Task: estimate the r2SCAN molecular dynamics result for one impact of a neutral 35 eV Ar atom on amorphous SiO$_2$ grafted with 4.1 Si-CH$_3$ per nm² (incident along the normal, on a line that passes 0.98 Å from H 1.2 Å above the top and 1.54 Å from H 1.4 Å above the top, slab at 0 K) (remark: not checked against measurements; a longer run might end differently; one trajectory, not a mean; a learned potential made the glass).
Answer: number of the slab's bonds left broken 0.00

Task: estimate the r2SCAN molecular dynamics result for one impact of a neutral 75 eV Ar atom on bare Si(100), with buckled dimers (p(2×2)) (incident along the normal, on a line that passes 1.79 Å from Si at the top and 0.84 Å from Si 1.4 Å below the top, slab at 0 K) (remark: not checked against measurements; the slab is thin for this impact; not converged with the k-mesh; one trajectory, not a mean).
Answer: number of the slab's bonds left broken (between the atoms that remain, after relaxing) 29 and number of new bonds in the slab (between the atoms that remain, after relaxing) 43